CdMg6O8Zn in No. 10 was studied in AM05, where its computed band gap equals 2.8 eV.